Calculations on the silicon adatom on a (211)-oriented, Si-terminated surface of CuAl<sub>2</sub>-structure Ta<sub>2</sub>Si (top atoms shifted to the lowest form found in the cut's own cell) with DFT (PBEsol) (remark: the same calculation in r2SCAN missed its lab check on pure metals' adatoms; a lower path may exist; this form of the face wouldn't be stable in equilibrium) yield a migration energy perpendicular to [-111] of 1.78 eV.
With DFT (PBEsol), we obtain for the Zr adatom on Al/Zr-terminated P6/mmm Zr4Al3(10-11) (top atoms shifted to the lowest form found in the cut's own cell) (remark: the same calculation in r2SCAN missed its lab check on pure metals' adatoms; its lowest form is Zr on Al's site plus Al adatom) a diffusion barrier E<sub>m</sub> along [010] of 0.51 eV, a total activation energy of diffusion (E<sub>form</sub> + E<sub>mig</sub>) in the [010] direction, stoichiometric crystal at 300 °C of 1.49 eV, an energy barrier for migration parallel to [010] from the lowest metastable minimum on the path of 0.23 eV, a migration energy perpendicular to [010] of 1.75 eV, an effective diffusion barrier across [010], formation energy plus migration barrier, stoichiometric crystal at 300 °C of 2.72 eV and a migration energy barrier E<sub>m</sub> across [010] with respect to the path's lowest metastable configuration of 1.46 eV.
With DFT (PBEsol), we obtain for interstitial aluminum (Al<sub>i</sub>) diffusion in alpha-Ge (path: the lowest for long-range travel, charge +1) an E<sub>mig</sub> of 1.00 eV.
Calculations on vacancy-mediated migration of ruthenium in C1 Ta2 (P-3m1) (on Ta's site, paired with a vacancy of Ta) with HSE06 on r2SCAN geometries (remark: not checked against measurements; a structure wasn't relaxed in its final electronic state; a hybrid on so coarse a k-mesh is unreliable in a metal; activation energies built on it missed their lab check) yield an activation energy for migration within the (001) plane of 3.51 eV and a maximum saddle-point energy of the dopant-moving jumps, with the lowest dopant–vacancy pair as zero of 3.51 eV.
Calculations on the Ca vacancy on Ca-terminated C15 Al2Ca(111) (top atoms shifted to the lowest form found in the cut's own cell) with r2SCAN meta-GGA (remark: this method missed its lab check on pure metals' adatoms; this form of the face wouldn't be stable in equilibrium) yield an energy barrier to migration of 0.50 eV.
Calculations on a native aluminum interstitial in Al8 Mo3 (C2/m) (cell with β = 101°) with RPBE (remark: the same calculation in r2SCAN missed its lab check on diffusion in compounds) yield an E<sub>m</sub> (∥ a) of 1.21 eV, an E<sub>a</sub> for diffusion ∥ a, including the formation energy, stoichiometric material at 300 °C of 4.86 eV, a b-axis migration barrier of 0.08 eV and a total diffusion barrier along the b axis including defect formation, at stoichiometry and 300 °C of 3.72 eV.
Calculations on Fe migration by the vacancy mechanism in TiN (Fm-3m) (on N's site, paired with a vacancy of N) with RPBE on r2SCAN geometries (remark: not checked against measurements; activation energies built on it missed their lab check) yield a migration energy for three-dimensional diffusion of 2.10 eV and a maximum saddle-point energy of the dopant-moving jumps, with the lowest dopant–vacancy pair as zero of 0.53 eV.
With DFT (PBEsol), we obtain for Au migration by the interstitial mechanism in HfZrO4 (Pc) (an ordered alloy, path: the lowest for long-range travel along one line, charge +3) (remark: depends on the cell's size; not checked against measurements) an E<sub>mig</sub> of 1.63 eV.
Calculations on diffusion of the Si self-interstitial along the (101) twin boundary in MnP-type NiSi with r2SCAN meta-GGA (remark: not checked against measurements; a path might leave an antisite behind) yield a diffusion barrier along [010] of 1.55 eV.
Calculations on interstitial beryllium (Be<sub>i</sub>) diffusion in 4H-SiC (path: the lowest for long-range travel within one plane, charge +2) with r2SCAN meta-GGA (remark: not checked against measurements) yield an E<sub>mig</sub> of 1.93 eV, a pressure derivative of the migration barrier, dE_m/dP of 2.6 Å3, a dE_m/dε for in-plane biaxial strain, (001) plane (ε > 0 in tension) of -23 meV/%, a minimum strain derivative of the migration barrier over orientations, uniaxial stress along [100] (tensile strain positive) of -18 meV/% and a max. dE_m/dε over orientations (uniaxial stress ∥ [100], tensile ε > 0) of -5 meV/%.
Calculations on the zirconium–vacancy pair moving on the gallium sublattice in monoclinic Ga<sub>2</sub>O<sub>3</sub> (path: the lowest for long-range travel along one line, charge -2) with DFT (PBEsol) (remark: depends on the cell's size; not checked against measurements) yield an E<sub>mig</sub> of 2.24 eV.
Calculations on vacancy-mediated migration of tungsten in Ir1 O2 (P4<sub>2</sub>/mnm) (on Ir's site, paired with a vacancy of Ir) with r2SCAN meta-GGA (remark: not checked against measurements; a lower path may be missing; activation energies built on it missed their lab check) yield a diffusion barrier along [001] of 5.74 eV and a maximum saddle-point energy of the dopant-moving jumps, with the lowest dopant–vacancy pair as zero of 4.23 eV.